Task: estimate the r²SCAN result for Zr₅VC₆ (space group C2/m).
Answer: atomic volume 12.4 Å^3/atom